crystal & space group & functional & result \\
\hline
K2MnIn2O6 & C2/m & r²SCAN+U & average Bader charge of K 0.85 e; average Bader charge of Mn 1.99 e; average Bader charge of In 1.89 e; average Bader charge of O -1.25 e \\
hexagonal Sc$_4$GeN$_3$ & P6$_3$/mmc, hexagonal & r2SCAN meta-GGA & average Bader charge of Sc 1.75 e; average Bader charge of Ge -1.23 e; average Bader charge of N -1.93 e \\
KCdZnF6 & P312 & r2SCAN meta-GGA & average Bader charge of K 0.92 e; average Bader charge of Cd 1.54 e; average Bader charge of Zn 1.68 e; average Bader charge of F -0.69 e \\
monoclinic K$_3$BaAc$_2$O$_6$ & C2/m, monoclinic & r2SCAN meta-GGA & average Bader charge of K 0.82 e; average Bader charge of Ba 1.50 e; average Bader charge of Ac 2.18 e; average Bader charge of O -1.38 e \\